Computed values

Crystal & Space group & Case & Functional & Calculated E$_{g}$ [eV] & experiment \\
\hline
Zr$_{2}$Sn & I4/mmm & - & OFR2 & 0.00 & - \\
LiAuBr2 & R-3m & - & HSE06 & 3.90 & - \\
Y$_{5}$LiIn$_{4}$ & P4/mmm & pressurized to 4 GPa & SCAN & 0.00 & - \\
CN$_{2}$OSe$_{2}$ & P2$_{1}$2$_{1}$2$_{1}$ & - & sX-LDA & 1.52 & - \\
PtAlIn & P4/nmm & - & HSE06 & 0.00 & - \\
Mg$_{2}$Al$_{2}$MnS$_{6}$ & C2/m & - & RS-DDH & 2.36 & - \\
PbS & P6$_{3}$mc & under biaxial strain of -2% in the (0001) plane & HSE06 & 0.94 & unstrained PbS (cubic, Fm-3m): band gap = 0.41 eV (298 K) \\
Ta$_{4}$ReTe$_{10}$ & Cm & - & optPBE-vdW & 0.00 & - \\
LaZnHfAs$_{3}$ & P2$_{1}$/m & ε = +2.4% along [001], all other strain components zero & HSE06 & 0.00 & - \\
CaZrNb$_{2}$O$_{8}$ & I$\bar{4}$m2 & strained +3% in shear between [110] and [001] & HSE06 & 4.84 & - \\
C$_{26}$H$_{12}$F$_{2}$N$_{2}$O$_{4}$ & P2$_{1}$/c & pressurized to 0.5 GPa & r2SCAN+D3(BJ)-ATM & 1.67 & - \\
Ag$_{2}$CoSnS$_{4}$ & I$\bar{4}$ & under biaxial strain of -0.5% in the (001) plane & HSEsol & 1.80 & - \\
GeSe2 & Pa-3 & - & vdW-DF3-opt1 & 0.00 & GeSe2 (amorphous): optical gap = 2.1 eV (298 K) \\
Cu$_{2}$C$_{3}$S$_{3}$ & P$\bar{1}$ & pressurized to 6 GPa & PBEsol+DMFT & 0.00 & - \\
BeCdSe2 & I-42d & - & HSE06 & 2.85 & - \\
GeSnSSe & Pmm2 & - & CAM-B3LYP & 2.94 & - \\